First-principles data

r²SCAN+rVV10 predicts that a single Cl atom adsorbed on Co(0001) (remark: not checked against measurements) has a ΔE_ads from the free atom (negative = exothermic) of -3.992 eV.
r²SCAN+rVV10 predicts that layered hexagonal (held flat) GaN with Yb on 16.7% of the cation sites (stress-free, one quasi-random Ga40Yb8N48 cell) has a unit-cell volume per cation site of 23.64 Å3 and an axial ratio c/a of 1.377.